First-principles data

When KSnSb in R3m is calculated with vdW-DF2, the formation energy per atom is -0.4 eV per atom.
We ran DFT (LDA) on ordered PtTe0.25S0.75Se in Cm (remark: doubtful: it includes the strain energy of another functional's geometry) and found that its formation energy per atom is -0.4 eV per atom.
When InGa2P2Sb in Cm is calculated with DFT (LDA) (remark: doubtful: it includes the strain energy of another functional's geometry), the formation energy per atom is -0.2 eV per atom.
We ran vdW-DF2 on Na3Sr3P2Sb in P-62m and found that its formation energy per atom is -1.0 eV per atom.
When Eu2Pd3 in Immm is calculated with DFT-PBEsol, the formation energy per atom is -0.7 eV per atom.
We ran hybrid DFT (HSE06) on Ta4GaC2P in P-6m2 and found that its formation energy per atom is -0.8 eV per atom.
We ran DFT (LDA) on Co2CuAl5 in Pm (remark: doubtful: it includes the strain energy of another functional's geometry) and found that its formation energy per atom is -0.3 eV per atom.
When NaAuCdSiS2Se2 in P1 is calculated with DFT-PBEsol, the formation energy per atom is -0.5 eV per atom.
When MnCu8 in I4/mmm is calculated with DFT (LDA) (remark: not the ground state; doubtful: it includes the strain energy of another functional's geometry), the formation energy per atom is 0.1 eV per atom.
We ran TM on Mn2Fe7 in P-31m (remark: not the ground state; doubtful) and found that its formation energy per atom is 0.2 eV per atom.
We ran DFT (r2SCAN) on La2Pt4Zn3Ag in C222 and found that its formation energy per atom is -0.8 eV per atom.
When ordered MgSe0.5Te0.5 in I-42d is calculated with DFT (LDA), the formation energy per atom is -1.0 eV per atom.
When PdPbF6 in R-3 is calculated with SG4 (remark: doubtful: it includes the strain energy of another functional's geometry), the formation energy per atom is -1.7 eV per atom.
When NbBSe in R-3m is calculated with r²SCAN+rVV10, the formation energy per atom is -0.9 eV per atom.
We ran MS-PBEl on Mo5Nb3 in P4/mmm (remark: doubtful: it includes the strain energy of another functional's geometry) and found that its formation energy per atom is -0.1 eV per atom.
When Li3LuAs2 in P-3m1 is calculated with vdW-DF2, the formation energy per atom is -1.0 eV per atom.
We ran r²SCAN-L on Mg2CoZn3 in R-3m and found that its formation energy per atom is -0.1 eV per atom.
When Cu2TlGaSe4 in I-42m is calculated with WC (remark: doubtful: it includes the strain energy of another functional's geometry), the formation energy per atom is -0.3 eV per atom.
When LiAuTe in F-43m is calculated with optB88-vdW, the formation energy per atom is -0.5 eV per atom.
When Ca5As7P in Cm is calculated with DFT (r2SCAN), the formation energy per atom is -1.0 eV per atom.
We ran r²SCAN-L on MgPd2As in Fm-3m and found that its formation energy per atom is -0.4 eV per atom.
When CaCdBr2 in R-3m is calculated with RPA@r²SCAN, the formation energy per atom is -1.6 eV per atom.
We ran r²SCAN+D3(BJ) on RbAlSi in P63/mmc and found that its formation energy per atom is -0.1 eV per atom.
We ran DFT-PBEsol on ordered Cd0.5Zn0.5O in P-4m2 and found that its formation energy per atom is -1.2 eV per atom.